Pt2Li (Fd-3m) was studied in PBE, where its magnetic moment equals 0.00 μB per atom.